{"formula": "Mo6SnSe8 Chevrel phase", "case": "V(Mo)^{0} center, 30-atom cell", "xc": "DFT-r2SCAN", "density of states N(E) averaged over approximately E_F ± 0.4 eV [states/eV per atom]": 0.436}
{"formula": "orthorhombic Au2 Cu1 Sn3", "sg": "Cmcm, orthorhombic", "xc": "DFT-r2SCAN", "density of states N(E) averaged over approximately E_F ± 0.4 eV [states/eV per atom]": 0.365}
{"formula": "trigonal ordered Ta0.75Nb0.25W2", "sg": "P3m1, trigonal", "case": "V(W)^{0} center (site 1 of 8), 36-atom cell", "xc": "mBEEF", "density of states N(E) averaged over approximately E_F ± 0.4 eV [states/eV per atom]": 0.570}
{"formula": "triclinic Ca3 Ga3 Si1", "sg": "P-1, triclinic", "case": "V(Ga)^{0} center (next to 2 Ga), 28-atom cell", "xc": "r2SCAN+SOC", "density of states N(E) averaged over approximately E_F ± 0.4 eV [states/eV per atom]": 0.479}
{"formula": "orthorhombic C3 Ge1 Si1", "sg": "Imm2, orthorhombic", "xc": "DFT-r2SCAN", "density of states N(E) averaged over approximately E_F ± 0.4 eV [states/eV per atom]": 0.082}
{"formula": "tetragonal Ba3 In4 Ir4", "sg": "I-42m, tetragonal", "case": "In(Ir)^{0} center, 33-atom cell", "xc": "DFT-PBEsol", "density of states N(E) averaged over approximately E_F ± 0.4 eV [states/eV per atom]": 0.649}
{"formula": "MnAl", "sg": "P4/mmm", "case": "Au substituting for Al, 1 in 16", "xc": "DFT-PBEsol", "density of states N(E) averaged over approximately E_F ± 0.4 eV [states/eV per atom]": 0.610, "spin polarization near the Fermi level [%]": -36.62, "net spin magnetisation per cell [μB]": 36.99, "largest atomic spin magnetic moment [μB]": 2.368}
{"formula": "tetragonal Bi4 Lu7 N4 Y1", "sg": "I-42m, tetragonal", "xc": "DFT-PBEsol", "density of states N(E) averaged over approximately E_F ± 0.4 eV [states/eV per atom]": 0.131, "ΔH_mix relative to Y2NBi (P4/nmm) and Lu2NBi (P4/nmm) [meV/atom]": 8.746}
{"formula": "Cu2SnTe3", "sg": "Cm", "case": "Si substituting for Sn, 1 in 5", "xc": "r2SCAN+rVV10", "density of states N(E) averaged over approximately E_F ± 0.4 eV [states/eV per atom]": 0.152}
{"formula": "tetragonal Bi1 Te3 Y4", "sg": "I4/mmm, tetragonal", "case": "Bi(Te)^{0} center (site 1 of 2), 40-atom cell", "xc": "r2SCAN+SOC", "remark": "doubtful: the average over energy may be far from the value at the Fermi level itself, and can even change the other way", "density of states N(E) averaged over approximately E_F ± 0.4 eV [states/eV per atom]": 0.488}
{"formula": "tetragonal Ni5 Pt1 Sn2", "sg": "I4/mmm, tetragonal", "case": "In(Sn) center, 1 in 8", "xc": "DFT-PBEsol", "density of states N(E) averaged over approximately E_F ± 0.4 eV [states/eV per atom]": 0.847}
{"formula": "NaCl-type hafnium(IV) carbide", "case": "Cd(Hf) center, 1 in 16", "xc": "TM", "density of states N(E) averaged over approximately E_F ± 0.4 eV [states/eV per atom]": 0.221}
{"formula": "orthorhombic Al3 Ba2 Ga4 Mg1", "sg": "C222, orthorhombic", "xc": "DFT-PBEsol", "density of states N(E) averaged over approximately E_F ± 0.4 eV [states/eV per atom]": 0.308}
{"formula": "orthorhombic Fe2 Ge3 Mn1", "sg": "Cmmm, orthorhombic", "case": "Al(Ge) center (site 2 of 2), 1 in 18", "xc": "r2SCAN+rVV10", "density of states N(E) averaged over approximately E_F ± 0.4 eV [states/eV per atom]": 0.511, "spin polarization near the Fermi level [%]": 11.71, "net spin magnetisation per cell [μB]": 37.69, "largest atomic spin magnetic moment [μB]": 2.725}
{"formula": "hexagonal Au4 Sr1 Zn6", "sg": "P-6m2, hexagonal", "case": "Cd(Au) center (9-fold site), 12.5% Cd", "xc": "DFT-HSE06", "density of states N(E) averaged over approximately E_F ± 0.4 eV [states/eV per atom]": 0.333}
{"formula": "tetragonal ordered In0.625Ga0.375Te", "sg": "I4/mmm, tetragonal", "case": "In(Te)^{0} center (next to 1 Ga and 5 In), 32-atom cell", "xc": "DFT (LDA)", "density of states N(E) averaged over approximately E_F ± 0.4 eV [states/eV per atom]": 0.414}